First-principles data

[r2SCAN meta-GGA] YbRh3C in Pm-3m, cubic: maximum spin moment within an atomic sphere = 0.60 μ_B
[r²SCAN+U] calcium manganite in Cmcm, orthorhombic: maximum spin moment within an atomic sphere = 2.53 μ_B, energy of the lowest competing magnetic order relative to the lowest altermagnetic order = -0.4 meV per magnetic atom; vs expt.: CaMnO3 (perovskite, Pnma): ordered moment 2.7 μB (for Mn, 97% of Mn as Mn4+)
[r2SCAN meta-GGA] GaCrSe3 in Pnma: maximum spin moment within an atomic sphere = 2.94 μ_B, average spin splitting in the highest 1 eV of occupied states = 0.017 eV, mean spin splitting ⟨ΔE_s⟩ of the empty bands (lowest 1 eV) = 0.009 eV, energy of the lowest competing magnetic order relative to the lowest altermagnetic order = 1.3 meV per magnetic atom
[r²SCAN+U] NaNi2P3O10 in P2_1/m, monoclinic: maximum spin moment within an atomic sphere = 1.75 μ_B, average spin splitting in the highest 1 eV of occupied states = 0.015 eV, mean spin splitting ⟨ΔE_s⟩ of the empty bands (lowest 1 eV) = 0.002 eV, energy of the lowest competing magnetic order relative to the lowest altermagnetic order = 0.0 meV per magnetic atom